DFT results

Formula	Symmetry	Functional	net magnetic moment μ [μB/atom]
Ba2PbUO6	Fm-3m	r2SCAN+rVV10	0.0